At the r2SCAN meta-GGA level, Mg5Pd [Cmmm] shows a resistivity × MFP, worst axis of 14.9 ×10⁻¹⁶ Ω m².

At the r2SCAN meta-GGA level, Ni4Au2Si7 [C2/m] shows a resistivity × MFP, worst axis of 59.1 ×10⁻¹⁶ Ω m².

According to r2SCAN meta-GGA, Fe4CuAl5 [P4/mmm] has a resistivity × MFP, worst axis of 83.1 ×10⁻¹⁶ Ω m².

According to r²SCAN+rVV10, Cr2Te2BrCl [Pmm2] has a resistivity × MFP, worst axis of 968 ×10⁻¹⁶ Ω m² and a charge-current spin polarization Pj of -7 %.

According to r2SCAN meta-GGA, Pt3CuAs8 [R-3] has a resistivity × MFP, worst axis of 29.9 ×10⁻¹⁶ Ω m².

At the r2SCAN meta-GGA level, ZrZn2 [P6/mmm] shows a resistivity × MFP, worst axis of 12.2 ×10⁻¹⁶ Ω m².

At the r2SCAN meta-GGA level, Sc4Mg5Zr4 [I4/m] shows a resistivity × MFP, worst axis of 30.9 ×10⁻¹⁶ Ω m² and a charge-current spin polarization Pj of 2 %.

According to r2SCAN meta-GGA, Sr2Pt5Ga4 [Fmmm] has a resistivity × MFP, worst axis of 51.6 ×10⁻¹⁶ Ω m².

At the r2SCAN meta-GGA level, Y3HfNi8 [R3m] shows a resistivity × MFP, worst axis of 22.3 ×10⁻¹⁶ Ω m².

At the r2SCAN meta-GGA level, LaNiCN [P4/nmm] shows a resistivity × MFP, worst axis of 74.7 ×10⁻¹⁶ Ω m².

According to r2SCAN meta-GGA, Eu2Zn2P3 [C2/m] has a resistivity × MFP, worst axis of 291 ×10⁻¹⁶ Ω m² and a charge-current spin polarization Pj of 33 %.

According to r2SCAN meta-GGA, CaPd4Si2 [P4_2/mnm] has a resistivity × MFP, worst axis of 14.4 ×10⁻¹⁶ Ω m².

At the r²SCAN+rVV10 level, In2TiTa2Se6 [C2/m] shows a resistivity × MFP, worst axis of 90.4 ×10⁻¹⁶ Ω m².

According to r2SCAN meta-GGA, LaPtCuGa2 [P4/nmm] has a resistivity × MFP, worst axis of 19.8 ×10⁻¹⁶ Ω m².

According to r2SCAN meta-GGA, Sr4MgRh [C2/c] has a resistivity × MFP, worst axis of 36.9 ×10⁻¹⁶ Ω m².

According to r2SCAN meta-GGA, HfPd2Pt [Cmcm] has a resistivity × MFP, worst axis of 44.5 ×10⁻¹⁶ Ω m².